According to r2SCAN-D4/SMD//B3LYP-D4 with 12 explicit outer waters, the aqueous equilibrium [Pt(OH)4(H2O)2] + CH3N5 ⇌ [Pt(CH3N5)(OH)4(H2O)] + H2O (ligand, in any protonation state: 5-aminotetrazolate) (remark: not checked against measurements, and ωB97M-V/SMD's mean absolute error on binding constants is 2.5 log units) has a common logarithm of the reaction equilibrium constant at 25 °C of 6.4.
According to r²SCAN, a Co_{In} center in cubic In₂O₃ (on the In site with 6 O neighbours at a mean 2.18 Å, net spin 3 μB at charge +1 and 4 μB at charge 0, in a metastable form at charge +1) (remark: a lower electronic state was found; the spin is unsure; the host also self-traps holes; such energies were too low in their lab check) has a vertical valence-band-to-defect transition energy, initial charge +1 of 1.56 eV.
According to HSE06 ΔSCF on r2SCAN+rVV10 geometries, a C atom (bonded to H, O and 2 C) of intact adsorbed AlMe2(OiPr) on β-Si₃N₄(0001) (6.0 OH/nm², 6.0 NH/nm²) (coverage 0.67 per nm²) (remark: not checked against measurements; the surface is metastable, as it has a lower form) has a ΔBE(C 1s) vs. C bonded to H, O and 2 C in AlMe2(OiPr)(g) of -0.18 eV.
At the r2SCAN-D4/SMD//B3LYP-D4 with no outer waters level, the aqueous conversion of [Cu(C6H5N3)2(H2O)4]²⁺ (octahedral, doublet, ligand bound by 2 ring N, protonated at ring N ×2) to [Cu(C6H5N3)2(H2O)2]²⁺ (square planar, doublet, ligand bound by 2 ring N, protonated at ring N ×2) (balanced by liquid water; ligand, in any protonation state: benzotriazole) (remark: not checked against measurements) shows a change in standard Gibbs free energy at 25 °C of 17.5 kJ mol⁻¹.
At the ωB97M-V/SMD//B3LYP-D4 with 12 explicit outer waters level, the acid dissociation [Y(H₃SiO₄)(H₂O)₇]²⁺ ⇌ [Y(H₃SiO₄)(OH)(H₂O)₆]⁺ + H⁺ in water (ligand, in any protonation state: silicate) (remark: this method missed its lab check; the method's mean absolute error on like measurements is 1.6 log units) shows a pKa value at 25 °C of 7.2 and a standard Gibbs energy of reaction (ΔrG°) at 25 °C of 41.0 kJ mol⁻¹.
At the HSE level, Va_{C}-S_{C} in cubic diamond (C) (in its lowest form at each charge) shows a (-2/-1) level relative to the valence band maximum of 4.68 eV, a pressure coefficient of ε(-1/-2) − EV of 11 meV/GPa and a ∂(E_CBM − ε(-1/-2))/∂P of -5 meV/GPa.
According to harmonic transition-state theory on r2SCAN+rVV10//rev-vdW-DF2, the reaction SiH2Cl2* → SiHCl2* + H* on Si-terminated PtSi(011) (axes b < a < c) precovered with 15.8 Si per nm² (1.58 nm² cell) (remark: the same calculation in rev-vdW-DF2 missed its lab check on clean surfaces' barriers; the search may have missed a lower arrangement of the layer) has a decadic logarithm of the forward rate coefficient in s⁻¹ at 200 °C of 4.9, a decadic logarithm of the forward rate coefficient in s⁻¹ at 300 °C of 6.0, a decadic logarithm of the forward rate coefficient in s⁻¹ at 400 °C of 6.8 and a log10 of the reaction probability per gas-surface collision at 300 °C of -6.2.
At the PW6B95-D3(BJ)//ωB97X-D3(BJ) level, the gas-phase insertion WH2Cp2 + GeH2 → WH(GeH3)Cp2 (remark: the same calculation in ωB97M-V missed its lab check on activation energies) shows an activation enthalpy ΔH‡ at 298 K for the singlet pathway from isolated reactants of -47.8 kJ mol⁻¹.
At the PBEsol on HSE06 geometries level, a Coᵢ center in alpha-Al₂O₃ in R3̄c, no. 167 (charge +2, spin 3/2, about Ci symmetry, nucleus: Al with 6 O at 1.83 to 2.01 Å, 3.69 Å from the atom with the most spin, mean of 2 alike) shows a net unpaired spin inside the atomic Voronoi polyhedron of 0.003 electrons.
According to binary-encounter-Bethe (BEB) theory on G0W0 levels//ωB97X-D3(BJ), gaseous Fe(CO)3(py) (name: tricarbonyl(pyridine)iron) (remark: not checked against measurements) has a ⟨σ_ion v⟩ for Maxwellian electrons at kT_e = 2 eV of 1.3e-15 m³/s, a ⟨σ_ion v⟩ for Maxwellian electrons at kT_e = 3 eV of 6.9e-15 m³/s, a ⟨σ_ion v⟩ for Maxwellian electrons at kT_e = 5 eV of 3.6e-14 m³/s and a ⟨σ_ion v⟩ for Maxwellian electrons at kT_e = 10 eV of 1.8e-13 m³/s.
At the DFT-LDA level, Cd-doped BaZrO₃ perovskite (1 Cd replacing Ba per 8 f.u.) (stress-free, space group Pm, pseudocubic axes a ≤ b ≤ c) (remark: not checked against measurements; includes local shifts around the defects) shows a mean polar off-centring of zirconium along the a axis of 0.000 Å, an average b-axis polar displacement of zirconium atoms of 0.045 Å and a mean Zr polar displacement ⟨uc⟩ of 0.022 Å.
According to rev-vdW-DF2, an adsorbed H atom on the mixed Al–Sc termination of Al₃Sc(111) in the presence of preadsorbed I (5.2 atoms nm⁻²) (1.16 nm² cell) (remark: this method missed its lab check on clean surfaces) has a reaction energy of formation from gaseous H₂ of -0.32 eV and a shift in adsorption energy vs. the clean surface (positive if weaker) of 0.11 eV.
At the r²SCAN level, an Ir_{Nb} center in zeta-Nb₂O₅ (remark: the spin is unsure) shows a number of unpaired electrons (q = -2) of 0.0, a μ_Ir in the PAW sphere at defect charge state q = +3 of 0.36 Bohr magnetons, a μ_Ir in the PAW sphere at defect charge state q = +2 of 0.86 Bohr magnetons, a μ_Ir in the PAW sphere at defect charge state q = +1 of 1.37 Bohr magnetons, a μ_Ir in the PAW sphere at defect charge state q = 0 of 1.02 Bohr magnetons and a μ_Ir in the PAW sphere at defect charge state q = -1 of 0.60 Bohr magnetons.
According to r2SCAN+rVV10, the reaction Zn-O + H2 → Zn-H + H-O of one molecule with one Zn-O bond in Zn₂SiO₄ in the amorphous state (at one 3.4 Å bond picked for a low transition state, with the attacked Zn bonded to 3 O, and the leaving O to 1 Si and 1 Zn at angles of 107° and 120° to the bond, before the molecule comes) (remark: a learned potential made the glass) has a QTAIM charge of the attacked Zn center of 1.31 e and a Bader charge q(O) of the leaving atom of -1.51 e.
According to r²SCAN, an O atom (bonded to 2 In and 2 Zn; 2.52 Å from the defect) at an O vacancy holding one H (charge -1; as H on metal; the missing O was bonded to 2 In and 2 Zn; nearest metals Zn at 1.8 Å, In at 1.9 Å, In at 1.9 Å, Zn at 2.5 Å and Zn at 3.1 Å) in amorphous InGaZnO_x (In/Ga/Zn molar ratio 5/1/6) (remark: not checked against measurements; a learned potential made the glass; the structure isn't a minimum in HSE06; metals trap two of the electrons, and in HSE06 such forms are almost never as stable as charge +1; without the cell's charged background, about 0.2 eV higher per unit of positive charge; with the core hole its sign may differ) has an initial-state contribution to the O 1s binding energy shift from the average over O atoms in the defect-free film of 0.72 eV and an initial-state O 1s core-level shift (CLS) from the same atom's binding energy in the pristine structure of 0.03 eV.
At the PBE0-D3(BJ)//ωB97X-D3(BJ) level, the gas-phase dissociative electron attachment e⁻ + MnCp(CO)2(PH3) → MnCp(CO)(PH3)⁻ + CO (remark: not checked against measurements; the double hybrid and the other functionals disagree) shows a thermochemical threshold Eth(0 K) of 1.37 eV.
At the ωB97M-V/SMD//B3LYP-D4 level, Ga-O bond breaking by H₃PO₄(aq) in Ga₂O₃ modeled as a GaF₂(H₂O)-OGa(OH)₂(H₂O) cluster (3 further explicit waters, etchant at 1 mol/L, a path on which the metal first binds the new group) (remark: this method missed its lab check; the change with temperature is unreliable; the metal has fewer neighbors than in many solids, so may react far more easily than its film; the metal may hold too few waters; ωB97M-V's barriers on metals are below measured ones; forms with a further bridge, which can be much lower, were left out) shows a free energy of activation ΔG_act (80 °C, max. rise from reactants or any prior minimum) of 32.9 kJ mol⁻¹, a base-10 logarithm of the per-bond Eyring rate in s⁻¹ at 80 °C and an etchant concentration of 1 mol L⁻¹ of 8.0, a free energy of activation ΔG_act (160 °C, max. rise from reactants or any prior minimum) of 34.4 kJ mol⁻¹ and a base-10 logarithm of the per-bond Eyring rate in s⁻¹ at 160 °C and an etchant concentration of 1 mol L⁻¹ of 8.8.
According to LDA on r2SCAN+rVV10 geometries, the Rh(001)/P4mm-KNbO₃(001)/Rh(001) junction in short circuit (16 cation planes thick, ending in NbO2 below and KO above, fcc Rh strained to fit the film, abrupt single-domain model, polarized toward the top interface, reached by spontaneous reversal from the opposite polarity) (remark: not checked against measurements; a band edge is near the Fermi level in r2SCAN+rVV10, so carriers may spill into the film) has an Ez in the film (+z along the out-of-plane polarization) of -0.4 MV/cm.
At the r2SCAN-D4/SMD//B3LYP-D4 level, the aqueous cleavage of the Si-Si bond of Si(OH)3-SiH2PH2 (a cluster model of phosphorus-doped silicon) by water (3 further explicit waters, in pure water, an alternative to the lowest path found, associative path) (remark: this method missed its lab check) shows a free energy of activation ΔG_act (25 °C, max. rise from reactants or any prior minimum) of 93.7 kJ mol⁻¹.
According to PBE0-D3(BJ), the gas-phase reaction Ti(tBu)(OMe)3 → Ti(OMe)3 + tBu has a reaction entropy change at 298 K, 1 bar of 209 J/(mol K).
At the binary-encounter-Bethe (BEB) theory on G0W0 levels//ωB97X-D3(BJ) level, gaseous Zr(NCO)4 (name: tetrakis(isocyanato)zirconium) (remark: not checked against measurements) shows a peak value of the total electron ionisation cross-section Q_ion of 21.9 Å² and an electron energy at the ionization cross section maximum of 91 eV.
At the DD-r2SCAN level, Va_{Ga}-Ge_{Ga} in hexagonal GaN (net spin 1 μB at charge -1 and 0 μB at charge -2) (remark: such values missed their lab check) shows an energy released on relaxing charge state -1 from the equilibrium geometry of charge state -2 to its own of 0.61 eV, a dimensionless Huang–Rhys coupling constant S for the defect relaxing in charge state -1 from its charge -2 geometry of 14, a ħΩ (charge -1, -1/-2 configuration coordinate) of 39 meV, an energy released on relaxing charge state -2 from the equilibrium geometry of charge state -1 to its own of 0.69 eV, a dimensionless Huang–Rhys coupling constant S for the defect relaxing in charge state -2 from its charge -1 geometry of 14 and a ħΩ (charge -2, -1/-2 configuration coordinate) of 42 meV.
According to DD-PBE0 on HSE06 geometries, Zr_{Y}-Ca_{Y} in cubic Y₂O₃ (charge -1, spin 1/2, on the Y site with 6 O at a mean 2.28 Å and the Y site with 6 O at a mean 2.28 Å, about C1 symmetry, nucleus: Y with 6 O at 2.24 to 2.37 Å, 3.81 Å from the atom with the most spin) has a net unpaired spin inside the atomic Voronoi polyhedron of 0.112 electrons.
At the HSE06 on r2SCAN geometries level, an O atom (bonded to 4 Zn at 1.93 to 2.04 Å) in amorphous In-Ga-Zn oxide (In:Ga:Zn = 2:1:3) (defect-free, quenched sample 7) (remark: such values missed their lab check; a learned potential made the glass) shows a ¹⁷O quadrupolar coupling constant C_Q of -2.58 MHz.